Computed values

| Crystal | Symmetry | Case | Theory | Result |
|---|---|---|---|---|
| SnGeSi | #8 | (010) slab, H-capped slab of thickness 4.2 Å | rVV10 | calculated band gap 1.79 eV |
| intermetallic Fe3Al | #225 | (110) slab, 6.0 Å thick layer | PBEsol | density of states within about 0.2 eV of the Fermi level 0.994 states/eV per atom; spin polarisation near the Fermi level -46.08 %; largest spin moment on one atom 2.371 μB |